We ran r²SCAN on TiPdGe (Pnma) and found that its enthalpy of formation is -0.75 eV/atom.
We ran r²SCAN on Ba2CaWO6 (C2/m) and found that its enthalpy of formation is -3.07 eV/atom.
We ran PBEsol on rhombohedral LuAlB₂O₆ (R3̄) and found that its enthalpy of formation is -2.99 eV/atom.
We ran r2SCAN+SOC on Ga5P4Sb (Cm) (remark: doubtful: it includes the strain energy of another functional's geometry) and found that its enthalpy of formation is -0.43 eV/atom.
When monoclinic AlGa₃Se₄ (C2) is calculated with r²SCAN, the enthalpy of formation is -0.59 eV/atom.
When cubic Hf₂Ru₆C (Fm3̄m) is calculated with vdW-DF-cx (remark: doubtful: it includes the strain energy of another functional's geometry), the enthalpy of formation is -0.36 eV/atom.
When monoclinic K₂Tl₃InBr₆ (C2) is calculated with rev-vdW-DF2 (remark: doubtful: it includes the strain energy of another functional's geometry), the enthalpy of formation is -1.31 eV/atom.
We ran SCAN on Sr2MgS3 (P-3m1) (remark: doubtful: it includes the strain energy of another functional's geometry) and found that its enthalpy of formation is -2.17 eV/atom.
We ran MS-B86bl on tetragonal PbSiAs₂ (I4̄2d) and found that its enthalpy of formation is 0.06 eV/atom.
We ran r2SCAN+D3(BJ) on tetragonal La₃LuNa₄O₄ (I4mm) and found that its enthalpy of formation is -2.03 eV/atom.
When tetragonal SrMg₄ (I4/m) is calculated with WC (remark: doubtful: it includes the strain energy of another functional's geometry), the enthalpy of formation is -0.03 eV/atom.
We ran r²SCAN on rhombohedral Pt₆Te₃Se (R3) and found that its enthalpy of formation is -0.22 eV/atom.